## monoclinic ZnGaInO4 (space group P2/m, no. 10), Sn on the Ga site, Ga and Zn ordered in rows, charge +1, atom: Ga with 5 O at 1.88 to 2.25 Å, 3.2 Å from the defect
PBEsol ΔSCF on r²SCAN geometries results
remark: such values missed their lab check, which had only other elements
Ga 2p BE shift vs. pristine crystal: 0.51 eV